We ran r2SCAN on r2SCAN+rVV10 geometries on a surface Ru atom (bonded to 9 Ru, and to N and Hf of the adsorbate; 0.2 Å above the adsorbate-free surface's top heavy atom) beside intact adsorbed Hf(NMe2)4 on adsorbate-free Ru (0001) facet (surface concentration Γ = 0.99 nm⁻²) and found that its ground-state QTAIM charge of Ru is -0.05 e and its q_Bader(Ru) with the core hole (hole charge included) is -0.30 e.
We ran r2SCAN on r2SCAN+rVV10 geometries on a surface Ru atom (bonded to H, 6 Al and 4 Ru; level with the adsorbate-free surface's top heavy atom) beside reacted HCOOH (split into CHO2 (on Al and Ru) and H (on Ru)) on RuAl(110) (clean surface) (surface concentration Γ = 1.00 nm⁻²) (remark: other products may be lower) and found that its ground-state QTAIM charge of Ru is -1.63 e and its q_Bader(Ru) with the core hole (hole charge included) is -1.49 e.